Calculated properties

* HfVSn2S8 in P3m1, +1% biaxial strain in the (0001) plane: r²SCAN+D3(BJ) total magnetic moment per atom 0.1 Bohr magnetons per atom
* RbHgTlCl6 in P312, on the lattice of CsHgTlCl6: r²SCAN shear modulus (VRH average) 3.33 GPa, aggregate Young's modulus Y (VRH) 9.03 GPa, c11 21.76 GPa, c12 14.28 GPa, c13 5.38 GPa